Calculated properties

CuAlO<sub>2</sub> doped to 10^18.5 cm⁻³ with calcium and prepared at a growth temperature of 1100 °C, a copper share of 1 and an anion share of 1 | VASP (PBEsol) (remark: in holes, at the solubility limit) | doping limit in cm⁻³ (log10) 20.82
N-doped (10^16.35 cm⁻³) ZnSe alloyed with 7% ZnS and grown at 1000 °C with an anion share of 0.18 | Our DFT code (r2SCAN) (remark: in holes, at the solubility limit) | doping limit in cm⁻³ (log10) 18.06
SnSe containing 10^18.56 Na atoms/cm³, grown at 300 °C and anion richness 1 (0 = anion-poor, 1 = anion-rich) | HSE (33% exact exchange) defect energies in mass action (remark: in holes, at the solubility limit) | doping limit in cm⁻³ (log10) 18.76
Zn-doped (10^15.3 cm⁻³) GaSb alloyed with 20% GaAs and grown at 550 °C with an anion share of 0.42 | VASP (PBEsol with hybrid band edges) (remark: in holes, at the solubility limit) | doping limit in cm⁻³ (log10) 19.99
zinc-doped GaAs with a dopant concentration of 10^18.2 cm⁻³, annealed at 475 °C after growth at 550 °C, an anion share of 0.4 and a hydrogen partial pressure of 10^−1 bar | VASP (PBEsol with hybrid band edges) (remark: in holes, at the solubility limit) | doping limit in cm⁻³ (log10) 19.11
Al-doped 4H-SiC (10^20.2 cm⁻³) grown at 2200 °C with an anion share of 1 | HSE06 defect energies in mass action (remark: in holes, at the solubility limit) | doping limit in cm⁻³ (log10) 19.38
CuGaSe<sub>2</sub> doped to 10^19.4 cm⁻³ with zinc and prepared at a growth temperature of 375 °C, a copper share of 1 and an anion share of 1 | HSE with 33% exact exchange (remark: in holes, at the solubility limit) | doping limit in cm⁻³ (log10) 19.12
crystal of germanium grown at 400 °C with thallium impurities at a density of 10^17.7 cm⁻³ | VASP (PBEsol with hybrid band edges) (remark: in holes, at the solubility limit) | doping limit in cm⁻³ (log10) 13.63